Calculated properties

DFT-r2SCAN run on tetragonal La4ON in P4/nmm, no. 129 finished: bulk modulus = 55 GPa